DFT results

1. Ni$_{7}$Zn$_{3}$ (C2/m), spin-restricted: hybrid DFT (HSE06) near-Fermi-level density of states (DOS, window half-width ≈ 0.4 eV) 0.645 states/eV per atom